[LAK] tetragonal RuPt2Ag (P4/mmm): density of electronic states g(E) within roughly 0.2 eV on either side of the Fermi level = 0.998 states/eV per atom, average electron speed at the Fermi level = 3.706 10⁵ m/s